Calculated properties

SiP2O7 in P63/m, Al on Si's site
functional: r²SCAN with HSE06 band edges
remark: further charges may be stable
number of singly occupied orbitals in the 0 charge state: 1
number of singly occupied orbitals in the -1 charge state: 0.00

SrZrF6 in Cmme, Al on Zr's site, in the growth that favours it most
functional: r²SCAN with HSE06 band edges
remark: further charges may be stable
ΔH_f (E_F = E_VBM + E_g/2): 0.42 eV

bixbyite Y₂O₃, Si–vacancy defect pair (SiY–VO)
functional: hybrid DFT (HSE06)
(3+/2+) defect level above the top of the valence band: 3.37 eV
(3+/2+) defect level below the bottom of the conduction band: 2.28 eV
(2+/+) defect level above the top of the valence band: 3.99 eV
(2+/+) defect level below the bottom of the conduction band: 1.67 eV
(+/-) defect level above the top of the valence band: 4.54 eV
(+/-) defect level below the bottom of the conduction band: 1.12 eV

Ti₂CaO₅ in Pbam, no. 55, Ti-site vacancy (VTi), at (0, 0, 0.24) on a 4e lattice site
functional: r²SCAN with HSE06 band edges
remark: further charges may be stable
(4+/3+) defect level above the top of the valence band: 0.29 eV
(4+/3+) defect level below the bottom of the conduction band: 4.00 eV
(3+/2+) defect level above the top of the valence band: 0.98 eV
(3+/2+) defect level below the bottom of the conduction band: 3.31 eV
(2+/0) defect level above the top of the valence band: 1.46 eV
(2+/0) defect level below the bottom of the conduction band: 2.83 eV

Pd0.25Rh0.75Si in Pnma, random alloy
functional: DFT (r2SCAN)
formation energy per atom: -0.8 eV/atom

CuMg2GaSe4 in I-42m, self-trapped electron
functional: DFT (r2SCAN)
remark: no self-trapped carrier was found
self-trapping energy: 0.00 eV

Ag6W3O8(TeO3)4 in C2/c, interstitial O, in equilibrium with the phases into which the crystal would decompose
functional: r²SCAN with HSE06 band edges
remark: further charges may be stable
ΔH_f (E_F = E_VBM + E_g/2): 1.21 eV

TlI in Cmcm
functional: r²SCAN+rVV10
energy above the convex hull: 0.0 meV atom⁻¹
atomisation energy per atom: 2.63 eV/atom
mass density: 7.20 g/cm3
formation energy per atom including spin-orbit coupling: -0.641 eV/atom
experiment: cohesive energy 2.1 eV per atom, density 7.1 g/cm³ (298 K), formation enthalpy -123.8 kJ/mol (298 K)